Calculated properties

A two-dimensional structure of ScGe2SbS5 (space group P3m1, #156) (number of layers: 2) was studied in LDA (remark: doubtful), where its work function Φ equals 6.82 eV. The (111) surface of L12 Pt3Zn (space group Pm-3m) (6.7 Å film) was studied in r2SCAN+rVV10, where its work function Φ equals 5.29 eV. Within rev-vdW-DF2, a two-dimensional structure of HfZrTiSe6 (space group R3, #146) (number of layers: 2) is found to have a work function Φ of 5.52 eV. A Sb_S center (site 4 of 5) in a sheet of Nb2W2MoS10 (1-in-20 replacement) was studied in LDA (remark: doubtful), where its work function Φ equals 5.79 eV. Within r²SCAN, a (100) surface slab of Nb2Mo3 (around 13 Å thick, {211} surface in the parent cubic setting, substitutional Re on the outermost Mo sites) is found to have a work function Φ of 4.49 eV. A two-dimensional structure of MoPtS3Se (space group Pm, #6) (number of layers: 3) was studied in optB88-vdW (remark: doubtful), where its work function Φ equals 5.58 eV. Within rev-vdW-DF2, the HfPtSi (010) surface (space group Pnma, #62) (5.9 Å slab) is found to have a work function Φ of 4.77 eV. Within optB88-vdW, the Hf4ZrN5 (010) surface (space group Immm, #71) (6.8 Å slab) is found to have a work function Φ of 2.58 eV. the Ag3O4 (010) surface (space group P21/c, #14) (4.6 Å slab) was studied in r2SCAN+D3(BJ), where its work function Φ equals 6.46 eV. Within PBEsol, the HfZrTiN3 (010) surface (space group Imm2, #44) (8.9 Å slab) is found to have a work function Φ of 2.40 eV. Within PBE, the TiRuO4 (100) surface (space group P-421m, #113) (7.0 Å slab) is found to have a work function Φ of 6.33 eV. Within AM05, the HfNb3Ti2C6 (100) surface (space group C2/m, #12) (19.9 Å slab) is found to have a work function Φ of 3.77 eV. the Zr3CN2 (001) surface (space group Immm, #71) (4.9 Å slab) was studied in PBEsol, where its work function Φ equals 2.68 eV. the MnNiAl2 (110) surface (space group P4/mmm, #123) (5.9 Å slab) was studied in PBEsol, where its work function Φ equals 4.73 eV. the V3B2 (100) surface (space group P4/mbm, #127) (5.7 Å slab) was studied in PBEsol, where its work function Φ equals 4.15 eV. Within LDA, a (100) surface slab of MoO2 (ca. 9 Å thick, outermost oxygen exchanged for sulfur) (remark: doubtful) is found to have a work function Φ of 5.64 eV. the CuZnO2 (110) surface (space group Pmma, #51) (5.9 Å slab) was studied in PBEsol, where its work function Φ equals 4.98 eV. Within PBEsol, the MnP-type PtSi (010) surface (5.4 Å slab) is found to have a work function Φ of 4.88 eV. When PtSi (Pnma) is measured, the work function is 4.97 eV. the PdNiGeSi (100) surface (space group Pmn21, #31) (5.0 Å slab) was studied in PBE, where its work function Φ equals 4.47 eV. the HfNbCN (110) surface (space group P4/mmm, #123) (4.5 Å slab) was studied in PBE, where its work function Φ equals 2.88 eV. A two-dimensional structure of Sc5Cl8 (space group C2/m, #12) (number of layers: 2) was studied in PBE+D3(BJ), where its work function Φ equals 3.55 eV. the LuScP2 (110) surface (space group P4/mmm, #123) (5.4 Å slab) was studied in PBEsol (remark: doubtful), where its work function Φ equals 4.17 eV. Within PBEsol, the (001) surface of Pt2Mo-type VNi2 (space group Immm) (15.0 Å film) is found to have a work function Φ of 4.99 eV. Within PBEsol, the NbW4 (010) surface (space group Fmmm, #69) (9.0 Å slab) is found to have a work function Φ of 4.80 eV. the IrCoSi2 (100) surface (space group P21, #4) (9.1 Å slab) was studied in PBEsol, where its work function Φ equals 4.88 eV. Within LDA, the AgCuAl2 (110) surface (space group P4mm, #99) (4.0 Å slab) is found to have a work function Φ of 4.59 eV. Within LDA, a two-dimensional structure of HfSeTe (space group P3m1, #156) (number of layers: 3) (remark: doubtful) is found to have a work function Φ of 5.11 eV. Within PBEsol, the TiPtSi2 (100) surface (space group Pmn21, #31) (8.1 Å slab) is found to have a work function Φ of 4.48 eV. the ZrTa2C3 (10-10) surface (space group P-3m1, #164) (11.0 Å slab) was studied in r²SCAN, where its work function Φ equals 4.49 eV. Within rev-vdW-DF2, the TaNiSi2 (100) surface (space group Pmn21, #31) (4.1 Å slab) is found to have a work function Φ of 4.58 eV. A (001) surface slab of Al (ca. 10 Å thick, outermost aluminum exchanged for indium) was studied in PBEsol (remark: doubtful), where its work function Φ equals 3.85 eV. A (111) surface slab of Ag3Au (around 7 Å in thickness) was studied in PBE+D3(BJ), where its work function Φ equals 4.76 eV.